At the r²SCAN level, GaTi4N3H2 (space group P63/mmc) (no spin) shows a formation energy of -1.19 eV/atom.
According to r²SCAN, BaGaN (space group P4/nmm, No. 129) has a formation energy of -0.59 eV/atom.
At the r²SCAN+rVV10 level, ordered Mg0.8Zn0.2Se (space group P21, No. 4) shows a net magnetic moment of 0.00 μB/atom.
According to HSE06, Al2Si2O7 (space group C2/c) has a calculated band gap of 7.20 eV.
At the r²SCAN+rVV10 level, Rb2Zr3Te6 (space group C2/m, No. 12) shows a volume of 34.6 Å³/atom.
At the r²SCAN level, YZr2Ga (space group Cmcm, No. 63) shows an elongation of the equilibrium shape of 1.03, a flatness of the equilibrium shape of 1.49, a share of the equilibrium shape on its main form of face of 36 %, a mean surface energy of the equilibrium shape of 1.24 J/m², a formation energy of a 5 nm particle of -0.113 eV per atom and a sphericity of the equilibrium shape of 0.89.
According to HSE06, Cu2ZrSe3 (space group C2/m) has a calculated least direct gap of 1.27 eV.
According to r²SCAN, BiSc15In32O72 (space group P3, No. 143) has a formation energy of -2.42 eV/atom.
At the r²SCAN+rVV10 level, Pr3Si2S8Br (space group C2/c, No. 15) shows a formation energy of -1.76 eV/atom.
At the r²SCAN level, ScMoB2 (space group Amm2, No. 38) shows a volume of 11.4 Å³/atom.
According to r²SCAN, Zr2Pt (space group I4/mcm, No. 140) has a density of 10.29 g/cm³, an energy above competing phases of -3 meV/atom, a cohesive energy of 6.51 eV/atom and a states at Fermi level of 0.99 per eV per atom.
According to HSE06, In4SnS4 (space group Pa-3, No. 205) has a calculated least direct gap of 2.08 eV, a calculated band gap with spin-orbit coupling of 2.01 eV, a density of 4.71 g/cm³ and an energy above competing phases of -26 meV/atom. As measured, In4SnS4 (cubic) has a density of 4.981 g/cm³ (calculated from X-ray cell).
At the r²SCAN+rVV10 level, MnSnI4 (space group P2/c, No. 13) shows a volume of 37.3 Å³/atom.
According to r²SCAN+rVV10, Y5SiTe4 (space group I4/m, No. 87) has a bulk modulus of 66 GPa.
According to r²SCAN, the (011) surface of LiCN (space group Pnma) has an ionization energy of 7.56 eV.
According to r²SCAN+rVV10, against HSE06's band edges, Bi on Ge's site in PdGeS3 (space group C2/m) has a defect's acceptor level, above the valence-band top of 1.49 eV and a defect's deepest level, from the nearer band edge of 0.74 eV.
At the r²SCAN level, Sm5Ga2Bi (space group I4/mcm, No. 140) shows a volume of 28.5 Å³/atom.
According to r²SCAN+rVV10, a (102)-oriented ordered Hg0.25Zn0.75S surface (space group I-42m, No. 121) has an ionization energy of 6.20 eV.
At the r²SCAN level, Y2MoO6 (space group C2/c) shows a net magnetic moment of 0.00 μB/atom.
According to r²SCAN, PrCu4Al (space group P-6m2, No. 187) has a volume of 16.0 Å³/atom.
According to r²SCAN, YAu2Al3 (space group C2/m, No. 12) has a formation energy of -0.69 eV/atom.
According to r²SCAN, Nd5Co2O12 (space group C2/m, No. 12) has an elongation of the equilibrium shape of 1.1, a flatness of the equilibrium shape of 1.08, a share of the equilibrium shape on its main form of face of 48 %, a mean surface energy of the equilibrium shape of 0.85 J/m², a formation energy of a 5 nm particle of -2.671 eV per atom and a sphericity of the equilibrium shape of 0.86.
At the r²SCAN+rVV10 level, YSc3O6 (space group P21/m, No. 11) shows a density of 4.65 g/cm³, an energy above competing phases of 29 meV/atom and a cohesive energy of 7.30 eV/atom.
At the an optimally tuned hybrid (PBE-based) level, Cu2MgSiSeS3 (space group Pmn21, No. 31) shows a tuned share of exact exchange at short range of 26.2 % and a spread of the Wannier function that it's tuned on of 3.91 Å².